First-principles data

formula & space group & method & 400–700 nm absorption cross section per volume of a sphere in water in the small-particle limit [μm²/μm³] & 700–1350 nm absorption cross section per volume of a sphere in water in the small-particle limit [μm²/μm³] \\
\hline
MnTaTe$_4$ & #164 & r2SCAN+rVV10 & 19 & 8.0 \\
LaY$_2$MgCo & #123 & DFT (r2SCAN) & 23 & 5.9 \\
CuNi$_4$S$_8$ & #216 & DFT (r2SCAN) & 19 & 4.6 \\
cubic CsAuCl$_3$ & - & r2SCAN+rVV10 & 9.2 & 47 \\
YHf$_3$Zr$_2$N$_6$ & #12 & DFT (r2SCAN) & 56 & 2.0 \\
La2Zn2Al & C2/m & DFT (r2SCAN) & 17 & 4.9 \\
Ni$_3$Ir & #12 & DFT (r2SCAN) & 10 & 2.7 \\
CaAg2 & Cmcm & DFT (r2SCAN) & 46 & 3.9 \\